Computed values

Calculations on valence-band holes in Ca$_4$BiAsO [I4mm] with HSE06 with spin–orbit coupling yield a Seebeck coefficient α for a doping density of 1e+18/cm³ at 300 K of 371 μV/K, a Seebeck coefficient α for a doping density of 1e+19/cm³ at 300 K of 187 μV/K, a Seebeck coefficient α for a doping density of 1e+20/cm³ at 300 K of 67 μV/K and a Seebeck coefficient α for a doping density of 1e+21/cm³ at 300 K of 29 μV/K.
Calculations on CB electrons in PtSnSe$_4$ [C2/m] with r2SCAN with spin–orbit coupling (remark: The undoped crystal's own electrons and holes change the coefficient by 10 μV/K or more up to 10¹⁸ per cm³ at 600 K and up to 10¹⁹ at 900 K, and the second set's often at heavier doping and lower temperature too. Those values hang on the gap, and on giving electrons and holes the same relaxation time. r2SCAN usually makes a gap too narrow. HSE06 gives these bands a gap of 0.99 eV) yield a Seebeck coefficient α for a doping density of 1e+18/cm³ at 300 K of -592 μV/K, a Seebeck coefficient α for a doping density of 1e+19/cm³ at 300 K of -395 μV/K, a Seebeck coefficient α for a doping density of 1e+20/cm³ at 300 K of -211 μV/K and a Seebeck coefficient α for a doping density of 1e+21/cm³ at 300 K of -86 μV/K.
Calculations on electrons in CuAl2AsSe2 [I-4m2] with HSE06 with spin–orbit coupling yield a Seebeck coefficient α for a doping density of 1e+18/cm³ at 300 K of -303 μV/K, a Seebeck coefficient α for a doping density of 1e+19/cm³ at 300 K of -131 μV/K and a Seebeck coefficient α for a doping density of 1e+20/cm³ at 300 K of -53 μV/K.
With HSE06 with spin–orbit coupling, we obtain for electrons in CdZn4S5 [P3m1] a Seebeck coefficient α for a doping density of 1e+18/cm³ at 300 K of -316 μV/K, a Seebeck coefficient α for a doping density of 1e+19/cm³ at 300 K of -135 μV/K and a Seebeck coefficient α for a doping density of 1e+20/cm³ at 300 K of -22 μV/K.
Calculations on CB electrons in Cu$_2$MoTe$_4$ [I-42m] with r2SCAN with spin–orbit coupling (remark: The undoped crystal's own electrons and holes change the coefficient by 10 μV/K or more up to 10¹⁹ per cm³ at 600 K and up to 10²⁰ at 900 K, and the second set's often at heavier doping and lower temperature too. Those values, of which some even have their sign reversed, hang on the gap, and on giving electrons and holes the same relaxation time. r2SCAN usually makes a gap too narrow. HSE06 gives these bands a gap of 0.71 eV) yield a Seebeck coefficient α for a doping density of 1e+18/cm³ at 300 K of -591 μV/K, a Seebeck coefficient α for a doping density of 1e+19/cm³ at 300 K of -395 μV/K, a Seebeck coefficient α for a doping density of 1e+20/cm³ at 300 K of -212 μV/K and a Seebeck coefficient α for a doping density of 1e+21/cm³ at 300 K of -81 μV/K.
With r2SCAN with spin–orbit coupling, we obtain for electrons in CaSnV2O8 [C2/m] a Seebeck coefficient α for a doping density of 1e+18/cm³ at 300 K of -714 μV/K, a Seebeck coefficient α for a doping density of 1e+19/cm³ at 300 K of -515 μV/K, a Seebeck coefficient α for a doping density of 1e+20/cm³ at 300 K of -319 μV/K and a Seebeck coefficient α for a doping density of 1e+21/cm³ at 300 K of -134 μV/K.
Calculations on CB electrons in YSc$_3$(BO$_3$)$_4$ [P-1] with r2SCAN with spin–orbit coupling yield a Seebeck coefficient α for a doping density of 1e+18/cm³ at 300 K of -596 μV/K, a Seebeck coefficient α for a doping density of 1e+19/cm³ at 300 K of -399 μV/K, a Seebeck coefficient α for a doping density of 1e+20/cm³ at 300 K of -219 μV/K and a Seebeck coefficient α for a doping density of 1e+21/cm³ at 300 K of -95 μV/K.
With r2SCAN with spin–orbit coupling, we obtain for electrons in KCdSb [P4/nmm] (remark: The undoped crystal's own electrons and holes change the coefficient by 10 μV/K or more up to 10¹⁹ per cm³ at 300 K, up to 10²⁰ at 600 K and up to 10²⁰ at 900 K, and the second set's often at heavier doping and lower temperature too. Those values hang on the gap, and on giving electrons and holes the same relaxation time. r2SCAN usually makes a gap too narrow. HSE06 gives these bands a gap of 0.14 eV) a Seebeck coefficient α for a doping density of 1e+18/cm³ at 300 K of -40 μV/K, a Seebeck coefficient α for a doping density of 1e+19/cm³ at 300 K of -54 μV/K and a Seebeck coefficient α for a doping density of 1e+20/cm³ at 300 K of -47 μV/K.